DFT results

r²SCAN run on La3Y2ScO6 (C2/m) finished: mean distance from Y to its 2 nearest neighbours = 2.157 Å, mean distance from Sc to its 2 nearest neighbours = 2.034 Å